Calculated properties

r²SCAN+U shifted to the HSE06 gap predicts that Rb2KCrF6 (I4/m) has a direct absorption onset at α = 1 μm⁻¹ of 8.53 eV, a calculated blueshift of the absorption onset from the bandgap of 2.69 eV, a direct absorption onset at α = 10 μm⁻¹ of 8.75 eV, a direct contribution to the absorption coefficient at 589 nm of 0.00 per μm and an ideal solar cell efficiency η (thickness L = 0.5 μm, direct absorption) of 0.0 %.

r²SCAN predicts that Sc3CoNi2 (P4/mmm) has a G of 57.0 GPa, a modulus of elasticity of 146 GPa, a Poisson's ratio ν of 0.28, a crystal density of 5.52 g/cm³, a B of 110 GPa and a universal elastic anisotropy (AU) of 0.02.

r²SCAN+rVV10 predicts that Mg2BeBr6 (C2/c) has a hole eff. mass (11° from a) of 2.6 m_e, a hole effective mass along b of 4.1 m_e and a mh at 11° to the (001) plane normal of 9.4 m_e.

r²SCAN predicts that Ag2ZnGa3 (C2/m) has a ⟨q_Bader⟩(Ag) of -0.19 e, a ⟨q_Bader⟩(Zn) of 0.11 e and a ⟨q_Bader⟩(Ga) of 0.09 e.

r²SCAN+rVV10 shifted to the HSE06 gap gives NaGa(NH2)4 (P21/c) a n(0) of 1.59, an ion-clamped dielectric constant of 2.52, an optical constant n at 589 nm of 1.61, a zero-frequency electronic birefringence Δn(0) of 0.029, a double refraction for 589 nm light of 0.035 and a νd of 40.

r²SCAN+rVV10 gives Cu2NiTe3 (P2_1/m) a reflectance at 450 nm of 30 %, a reflectance at 550 nm of 47 %, a reflectance at 633 nm of 60 % and a reflectance at 650 nm of 60 %.

r²SCAN gives TaCu2Zn3 (P4/mmm) (remark: metallic, and in good metals electrons carry most of the heat) a κel at 300 K from the Wiedemann–Franz relation of 67 W m-1 K-1, a Pugh's ductility index (B/G) of 2.28, a compressional wave velocity of 4.78 km s⁻¹, a transverse elastic wave velocity vt of 2.52 km s⁻¹, a Debye sound velocity vD of 2.81 km s⁻¹, a Debye temperature of 352 K and a κL,min of 0.96 W m-1 K-1.

r²SCAN+U+rVV10 predicts that KScCrBr6 (C2/c) has an atomic volume of 31.8 A^3/atom.

HSE06 gives Ag5Au3S4 (P1) a calculated minimum direct band gap of 1.71 eV, a calculated band-gap energy (incl. SOC) of 1.35 eV and a calculated Eg^dir (with SOC) of 1.64 eV.

r²SCAN gives Zr5Ge2Bi2 (Cmce) an unscreened Drude plasma energy of 1.96 eV, a minimum unscreened plasma energy over polarizations of 1.91 eV, a ħω of the lowest plasmon of 17.05 eV, an αs (opaque sample) of 49 %, a light transmittance τv of a 10 nm layer of 30 % and a width of the hyperbolic region of 0.00 eV.

r²SCAN+rVV10 predicts that C19H12BrN (P-1) has a calculated minimum direct band gap of 2.80 eV.

r²SCAN+U+rVV10 gives K3SrMn2Cl9 (P-3m1) a VB1–VB2 splitting in the spin channel of the VBM of 0.00 eV.